DFT results

VWTa<sub>2</sub>Te<sub>8</sub> (P3m1, no. 156) (biaxial ε<sub>∥</sub> = -1.6%, (0001) plane) was studied in rev-vdW-DF2, where its V/N equals 25.6 Å³ per atom.